Compound	System	Theory	Remark	Solute binding energy relative to a substitutional site in bulk Ru, negative if bound [eV]
Mn impurity at the (20-21) symmetric tilt boundary with [1-210] tilt axis in hexagonal close-packed Ru	solute on the Ru site 1.3 Å away from the interface plane, boundary area of 0.72 nm² per solute atom	r2SCAN meta-GGA	this method missed its lab check	-0.17